The (11-20) surface of WMoCrC3 (space group P3m1) (4.3 Å film) was studied in HSEsol, where its average DOS within approximately ±0.2 eV of the Fermi level equals 0.382 states/eV per atom.
Within HSEsol, a (101) slab of CrAl4 (~12 Å thick ({215} of the parent tetragonal lattice)) is found to have an average DOS within approximately ±0.2 eV of the Fermi level of 0.373 states/eV per atom, a spin polarization P close to the Fermi level of -26.15 % and a largest on-site spin moment of 3.421 μB.
Within r2SCAN+rVV10, the (110) surface of Ru2PtNiAl4 (space group P4/mmm) (6.4 Å thick film) is found to have an average DOS within approximately ±0.2 eV of the Fermi level of 0.406 states/eV per atom.
The (110) surface of RhCo4 (space group I4/mmm) (3.6 Å thick film) was studied in GGA-PBEsol, where its average DOS within approximately ±0.2 eV of the Fermi level equals 1.415 states/eV per atom, its spin polarization P close to the Fermi level equals -49.51 % and its largest on-site spin moment equals 1.879 μB.
The (101) surface of MoSi2-type Au2Al (space group I4/mmm) (15.6 Å film) was studied in r²SCAN, where its average DOS within approximately ±0.2 eV of the Fermi level equals 0.220 states/eV per atom.
Within r2SCAN-L, NbPt2Pd6 (space group C2/m) is found to have an average DOS within approximately ±0.2 eV of the Fermi level of 0.833 states/eV per atom.
The (110) surface of VMnRuCo (space group F-43m) (6.2 Å thick film) was studied in r²SCAN (remark: doubtful), where its average DOS within approximately ±0.2 eV of the Fermi level equals 0.804 states/eV per atom, its spin polarization P close to the Fermi level equals -28.73 % and its largest on-site spin moment equals 4.009 μB.
Within GGA-PBEsol, YScSb2 (space group P-3m1) is found to have an average DOS within approximately ±0.2 eV of the Fermi level of 0.227 states/eV per atom, a ⟨vF⟩ of 5.146 10⁵ m/s, a G_Hill of 38.60 GPa, a Young's modulus E in the Hill approximation of 97.34 GPa, a c11 of 97.32 GPa and a c12 of 46.50 GPa.
Within r²SCAN, the (100) surface of HfNiGe (space group Pnma) (12.9 Å film) is found to have an average DOS within approximately ±0.2 eV of the Fermi level of 0.415 states/eV per atom.
A (10-10) film of MnNi5 (about 7 Å thick ({11-20} on the underlying hexagonal axes)) was studied in GGA-PBEsol, where its average DOS within approximately ±0.2 eV of the Fermi level equals 1.583 states/eV per atom, its spin polarization P close to the Fermi level equals -54.27 % and its largest on-site spin moment equals 3.078 μB.
Mg5Pd4Sn (space group P4/mmm) was studied in HSE06, where its average DOS within approximately ±0.2 eV of the Fermi level equals 0.273 states/eV per atom.
Within BEEF-vdW, the (100) surface of Ru2CuO6 (space group P4_2/mnm) (6.7 Å thick film) is found to have an average DOS within approximately ±0.2 eV of the Fermi level of 0.662 states/eV per atom.
Within GGA-PBEsol, a (100) slab of AuCu2Zn (t ≈ 8 Å, outermost Au atoms replaced with Pd) (remark: doubtful) is found to have an average DOS within approximately ±0.2 eV of the Fermi level of 0.403 states/eV per atom.
The (10-10) surface of RhCo3Pt2 (space group P-3m1) (4.6 Å thick film) was studied in r²SCAN, where its average DOS within approximately ±0.2 eV of the Fermi level equals 0.981 states/eV per atom, its spin polarization P close to the Fermi level equals -65.19 % and its largest on-site spin moment equals 2.182 μB.
A 2D form of HfTaSe2Te2 (space group P2/m) (1L) was studied in rMGGAC, where its average DOS within approximately ±0.2 eV of the Fermi level equals 0.434 states/eV per atom.
Within GGA-PBEsol, the (110) surface of Au5In2 (space group C2/c) (9.6 Å thick film) is found to have an average DOS within approximately ±0.2 eV of the Fermi level of 0.332 states/eV per atom.
A 2D form of Hf2PSe2 (space group R-3m) (2-layer stack) was studied in rVV10, where its average DOS within approximately ±0.2 eV of the Fermi level equals 0.322 states/eV per atom.
A 2D form of Hf3Te2 (space group I4/mmm) (1L) was studied in LDA, where its average DOS within approximately ±0.2 eV of the Fermi level equals 0.529 states/eV per atom.
Within r²SCAN, Ir2CoGe4 (space group C2/m) is found to have an average DOS within approximately ±0.2 eV of the Fermi level of 0.428 states/eV per atom.
Within r²SCAN, K2RuCl4Br2 (space group I4/mmm) is found to have an average DOS within approximately ±0.2 eV of the Fermi level of 0.446 states/eV per atom, a spin polarization P close to the Fermi level of -100 % and a largest on-site spin moment of 1.428 μB.
Within r2SCAN+D3(BJ)-ATM, the (11-20) surface of vanadium aluminum carbide (V2AlC) (space group R3m) (7.2 Å thick film) is found to have an average DOS within approximately ±0.2 eV of the Fermi level of 0.572 states/eV per atom.
Within r2SCAN+SOC, the (110) surface of yttrium hexaboride (YB6) (space group Pm-3m) (11.5 Å thick film) is found to have an average DOS within approximately ±0.2 eV of the Fermi level of 0.157 states/eV per atom.
Within LDA, the (101) surface of VIr2 (space group I4_1/amd) (3.7 Å thick film) is found to have an average DOS within approximately ±0.2 eV of the Fermi level of 0.816 states/eV per atom and a largest on-site spin moment of 0.002 μB.
The (110) surface of PdPt3Ge2 (space group Pmc2_1) (9.9 Å thick film) was studied in HISS, where its average DOS within approximately ±0.2 eV of the Fermi level equals 0.254 states/eV per atom.
Within rev-vdW-DF2, ordered NbW0.2Mo0.8 (space group P4/mmm) (remark: doubtful) is found to have an average DOS within approximately ±0.2 eV of the Fermi level of 0.650 states/eV per atom.
The (001) surface of Sc5SbTe4 (space group I4/m) (8.7 Å thick film) was studied in HISS, where its average DOS within approximately ±0.2 eV of the Fermi level equals 0.493 states/eV per atom.
Mn3Ga2Al2 (space group C2/m) was studied in HSE06, where its average DOS within approximately ±0.2 eV of the Fermi level equals 0.364 states/eV per atom, its spin polarization P close to the Fermi level equals -38.43 % and its largest on-site spin moment equals 3.626 μB.
Within r²SCAN, the (110) surface of W3Cr (space group Fm-3m) (6.5 Å film) (remark: doubtful) is found to have an average DOS within approximately ±0.2 eV of the Fermi level of 0.898 states/eV per atom.
Within HISS, the (110) surface of AgAl (space group P4/mmm) (10.1 Å thick film) (remark: doubtful) is found to have an average DOS within approximately ±0.2 eV of the Fermi level of 0.302 states/eV per atom.
Within r²SCAN, the (10-10) surface of BaRh2In (space group R-3m) (4.0 Å thick film) is found to have an average DOS within approximately ±0.2 eV of the Fermi level of 0.563 states/eV per atom.
RhCu3Al6 (space group P3m1) was studied in GGA-PBEsol, where its average DOS within approximately ±0.2 eV of the Fermi level equals 0.183 states/eV per atom, its G_Hill equals 79.96 GPa, its Young's modulus E in the Hill approximation equals 197.7 GPa, its c11 equals 225.1 GPa, its c12 equals 84.29 GPa and its c13 equals 51.72 GPa.
A (100) slab of Rh2CoSe6 (film thickness ~9 Å, plane indexed on the ordered lattice, Te replacing the outermost Se atoms) was studied in r²SCAN (remark: doubtful: the average over energy may be far from the value at the Fermi level itself, and can even change the other way), where its average DOS within approximately ±0.2 eV of the Fermi level equals 0.640 states/eV per atom.